Simulation summary

## MgTe (magnesium telluride) (space group R-3m), neutral interstitial F, cell size N_atoms = 28
LDA results
theoretical maximum gap around the Fermi energy: 1.964 eV
theoretical HOMO-LUMO gap: 0.000 eV
lab value: undoped MgTe (phase not stated): band gap = 3.6 eV

## alpha-PbO2-type tin dioxide (space group Pbcn), Ca on the Sn site, 1 of 8 replaced
r2SCAN+rVV10 results
total spin moment per cell: 2 Bohr magnetons
maximum spin magnetic moment on a single atom: 0.524 Bohr magnetons

## CuMg3Sr (space group P2_1/m)
GGA-PBEsol results
density of electronic states g(E) within roughly 0.4 eV on either side of the Fermi level: 0.542 states/eV per atom

## BeCsF3(100) slab (space group P2_12_12_1), 9.6 Å slab
HISS+SOC results
valence band maximum below the vacuum level: 9.25 eV